Cu$_2$CoAl$_3$ [P4/mmm] by DFT-LDA → net spin moment 0.0 μB per atom
Fe$_6$GaGe$_2$ [P$\bar{6}$2m] by MACE-MPA-0 (machine-learned potential) → Voigt–Reuss–Hill shear modulus 36.85 GPa, E$_{Hill}$ 102.4 GPa, elastic stiffness coefficient c$_{11}$ 193.4 GPa, elastic stiffness coefficient c$_{12}$ 139.8 GPa, elastic stiffness coefficient c$_{13}$ 129.3 GPa, elastic stiffness coefficient c$_{33}$ 197.5 GPa
VBr3, sheet, on the lattice of VCl3 by r2SCAN meta-GGA → conduction band minimum below the vacuum level 5.6 eV
CsKZn$_2$P$_2$ [P$\bar{3}$m1], on the lattice of CsKZn2As2 by PET-OMat-S (machine-learned potential) → bulk modulus K 20 GPa
Ti2TaAl [P4/mmm] by MACE-MPA-0 (machine-learned potential) → E$_{form}$ -0.2 eV atom⁻¹
MgCdSe2 [I-42d] by DFT (PBEsol) → cell volume per atom 27 Å^3/atom
Pd$_3$V$_2$S$_8$ [P$\bar{3}$m1] by TASK (remark: doubtful) → m$_h$* (harmonic average over directions) 1.177 m_0
HfTi$_3$O$_8$ [P2] by r2SCAN meta-GGA → average Ti-site bond length (7 nearest neighbors) 2.147 Å
Sr$_4$AuZn$_3$ [Pmm2], -2% biaxial strain in the (001) plane by DFT (PBEsol) → electronic density of states near the Fermi level (within about 0.2 eV) 0.743 states/eV per atom, average in-plane normal stress (+ tensile, − compressive) -0.848 GPa
Ag$_2$BiPO$_6$ [C2/m] by DFT (PBEsol) → cell volume per atom 14 Å^3/atom
RbLiPtF6 [P312] by SevenNet-0 (machine-learned potential) → elastic stiffness coefficient c$_{44}$ 11.74 GPa, Poisson's ratio (Voigt–Reuss–Hill average) 0.317, polycrystalline longitudinal elastic wave velocity v$_l$ 3.050 km s⁻¹, aggregate shear-wave velocity V$_S$ 1.578 km s⁻¹, Θ$_D$ (elastic) 204.3 K
Nb$_7$Cu [I4/mmm], +5.4% shear strain between [001] and [100] by GFN1-xTB (tight binding) → total energy per atom referenced to zero strain 7.904 meV atom⁻¹, τ$_{shear}$ 2.644 GPa